Calculated properties

formula & symmetry & system & method & remark & mean electron effective mass [electron masses] \\
\hline
Ga₄TiO₈ & C2/m & - & r²SCAN & - & 1.06 \\
ZnInSbTe & R3m & at the lattice parameters of ZnInAsTe & GGA-PBEsol & - & 0.08 \\
BaC₂ & C2/m & at the lattice parameters of CaC₂ & r²SCAN & doubtful & 0.39 \\
chalcopyrite AgAlS₂ & I4̄2d & - & HSE & - & 0.24 \\
CS₂ & P4₂/mnm & - & GLLB-SC & doubtful & 1.59 \\
BaSi₇P₁₀ & P1 & under biaxial strain of -1.6% in the (001) plane & r²SCAN & doubtful & 0.34 \\
C₇H₃ClN₂O₂ & P1̄ & pressurized to 1.5 GPa & LDA & doubtful & 7.70 \\
Rb3KCu2P2 & Pm & - & r²SCAN & - & 0.43 \\
4H-GeC & - & ε_[0001] = -3%, uniaxial & GFN1-xTB (tight binding) & - & 0.37 \\
Ba₂Cu₂Cd₂Te₅ & C2/m & - & PBEsol+D3(BJ) & doubtful: it relaxed to a cell whose proportions differ from the given one's by over 8% & 0.36 \\
AgTaO₃ & C2/m & pressurized to 6 GPa & r2SCAN-L & - & 0.53 \\
Cu₂HgSiS₂Se₂ & Fmm2 & - & GGA-PBEsol & - & 0.10 \\
YAgSTe & R3̄m & - & rev-vdW-DF2 & - & 0.58 \\
Ge2Bi2Se5 & - & sheet, +1% biaxial strain in its plane & GGA-PBEsol & - & 0.11 \\
C₆H₁₀Br₂N₂Pt & P2₁/c & - & optB88-vdW & doubtful & 5.25 \\
ordered Sc₂Te₀.₅Se₂.₅ & C2 & ε_[100] = +2.4%, uniaxial & GGA-PBEsol & doubtful & 1.20 \\
Au₂GeSe₃ & Cmc2₁ & under biaxial strain of -0.75% in the (100) plane & r2SCAN+D3(BJ) & - & 0.34 \\
KInCl₃ & R3 & - & HSE & - & 0.62 \\
Si₂H₂Cl₄ & P2₁/c & uniaxial strain ∥ [001]: +1.5%, transverse dimensions constant & LDA & - & 1.63 \\
wurtzite-stannite Cu₂ZnSiS₄ & - & ε_[010] = +1.5%, uniaxial & GGA-PBEsol & - & 0.21 \\
KNiSbBr₂Cl₄ & C2 & - & SCAN+rVV10 & - & 4.38 \\
HfAl₂F₈ & C2/m & +2% biaxial strain parallel to (010), zero out-of-plane strain & GGA-PBEsol & doubtful & 6.04 \\
Cd₂Nb₂O₇ & C2/m & - & rMS-RPBEl & - & 1.39 \\
RaCaScPO₆ & F4̄3m & at the lattice parameters of RaCaScSbO₆ & GGA-PBEsol & - & 0.70 \\